Simulation summary

Task: estimate the DFT (r2SCAN) result for the C_O-H complex near the amorphous Al2O3/bixbyite In2O3(001) interface (in bixbyite In2O3, 2.5 Å from interface 1) (remark: one site in one model; a metastable level in HSE06; includes a wider rearrangement of the stack; the same calculation in HSE06 missed its lab check).
Answer: (+2/+1) charge-transition level measured from the valence-band top of bixbyite In2O3 1.57 eV